First-principles data

formula, case, theory, remark, "log10 of the reaction rate per bond in s⁻¹ at 25 °C, in equilibrium with the gas at 1 bar"
As₂Se₃ with an amorphous structure, "reaction As-Se + H2O → As-OH + H-Se of one molecule with one As-Se bond, for cleavage of one 2.52 Å bond selected for a low transition-state energy, where the attacked As has 3 Se neighbors and the departing Se has 2 As neighbors, with an As–Se–As angle of 87°", transition-state theory on r²SCAN+rVV10, not checked against measurements; a learned potential made the glass; may be several orders of magnitude too high; includes a lasting rearrangement of the glass; no tunnelling or back reaction, -1.9